DFT results

Co3 Li3 O8 Zn2 (No. 166) by r2SCAN+rVV10 → computed band gap 1.38 eV
Ge1 Sb1 (No. 225), wavelength: 532, thickness: 10 by PBEsol, from the optical spectrum → plasma energy of the free electrons 11.09 eV